compound; space group; system; functional; remark; result; measured
ordered Hf0.5Zr0.5S2; P2/m; -; r2SCAN+D3(BJ); -; "lattice parameter a 5.850 Å; b 3.646 Å; c 6.311 Å"; -
(010)-oriented M'-type yttrium tantalate surface; -; 10.8 Å film; LDA; doubtful: it includes the strain energy of another functional's geometry; specific surface energy 1.03 J m-2; -
gallium nitride (GaN); -; (10-10)-oriented slab, about 8 Å thick; HSE06@PBE; -; computed E_gap 2.86 eV; -
ordered In0.5Al0.5P0.5As0.5; Pmm2; Si replacing Al (SiAl), 1 in 8; r²SCAN; -; "lattice parameter a 4.090 Å; b 4.081 Å; c 5.786 Å; average distance from the dopant site to its 4 nearest neighbors 2.381 Å; lattice volume change on a per-atom basis -0.025 %"; -
Tl2As2SnS6; P-3; Cd replacing As (CdAs), 1 in 6; r²SCAN; -; "lattice parameter a 6.710 Å; c 7.363 Å; average distance from the dopant site to its 3 nearest neighbors 2.535 Å; lattice volume change on a per-atom basis 0.746 %"; -
(001)-oriented tetragonal tungsten disilicide surface; I4/mmm; 11.7 Å film; WC; -; vacuum work function 4.53 eV; WSi2 (I4/mmm): work function 4.7 eV (300 K)
Ga3PSb2; P3m1; Se substituting for P (site 1 of 2), 1 in 6; r²SCAN; doubtful: it includes the strain energy of another functional's geometry; substitution energy -0.10 eV; -
PbHgSe2; R3m; sheet, 1 layer; PBEsol+D3; doubtful; electron affinity (EA) 5.33 eV; -
WMoS4; Pmma; sheet, 2 layers; rev-vdW-DF2; -; VBM depth below vacuum 5.40 eV; -
Pb3Sn2Se4S; Cm; -; PET-OMat-S (machine-learned potential); -; enthalpy of formation -0.51 eV/atom; -
GdCo3Ni2; P6/mmm; -; PET-OMat-S (machine-learned potential); -; bulk modulus B_0 133 GPa; -
ordered Ga0.5Al0.25In0.25Sb; Pm; -; r²SCAN; doubtful: it includes the strain energy of another functional's geometry; mixing enthalpy with respect to P3m1 GaAlSb2 and P3m1 GaInSb2 0.650 meV per atom; -
(001)-oriented Ni3Sn2Sb2 surface; C2/m; 15.3 Å film; vdW-DF-cx; -; near-Fermi-level density of states (DOS, window half-width ≈ 0.2 eV) 0.511 states/eV per atom; -
NbIrSi; Pnma; -; r²SCAN; -; near-Fermi-level density of states (DOS, window half-width ≈ 0.4 eV) 0.335 states/eV per atom; -
(110)-oriented LiRh2As surface; Fm-3m; 6.2 Å film; r²SCAN; -; "mean nearest-neighbour distance 2.486 Å; distance between the top and bottom atomic planes of the slab 5.397 Å; smallest interatomic separation 2.382 Å"; -
HfNbTi2O8; P422; -; PBEsol; doubtful; "near-Fermi-level density of states (DOS, window half-width ≈ 0.4 eV) 0.317 states/eV per atom; spin polarisation near the Fermi level 61.75 %"; -
ordered Ta0.5Nb0.5WSO3; Cm; -; r²SCAN; -; enthalpy of formation -1.89 eV/atom; -
ordered Mg0.25Zn0.75O; Amm2; Mn replacing Zn (MnZn) (site 1 of 2), 1 in 12; AM05; doubtful: it includes the strain energy of another functional's geometry; substitution energy 0.61 eV; -
BaSr2Ti3O9; P4/mmm; neutral vacancy on the O sublattice (VO) (site 1 of 4), 30-atom cell, from the pure elements; MACE-MPA-0 (machine-learned potential); -; formation energy E_f 5.04 eV; -
ZrGeSi4N8; Pm; -; PET-OMAD-S (machine-learned potential); -; volume 11.8 Å³/atom; -
NaLaZn4P4; P2/m; -; PET-MAD-S 1.6 (machine-learned potential); -; "G_VRH 39.56 GPa; polycrystalline Young's modulus (Hill) 98.91 GPa; largest normal-mode wavenumber at the simulation cell's Brillouin-zone center 339.7 cm^-1"; -
Hf3TiC2N2; P4mm; (110) surface, 6.8 Å film; PBE; -; computed E_gap 0.00 eV; -
ordered Al0.75In0.25P0.5As0.5; Pm; -; GFN1-xTB (tight binding); -; mixing enthalpy with respect to R3m In2PAs and R3m Al2PAs -151.9 meV per atom; -
ZrTiN2; R-3m; neutral Ti-on-Zr antisite, 28-atom cell; PBEsol; -; near-Fermi-level density of states (DOS, window half-width ≈ 0.4 eV) 0.406 states/eV per atom; -